Computed values

CCSD(T)//ωB97X-D3(BJ) run on gas-phase EI fragmentation pathway NbF2Cl3 + e⁻ → NbF2Cl2 + Cl⁺ + 2e⁻ (remark: not checked against measurements; some of this molecule's thresholds have a large triples correction) finished: thermochemical threshold energy at 0 K = 16.15 eV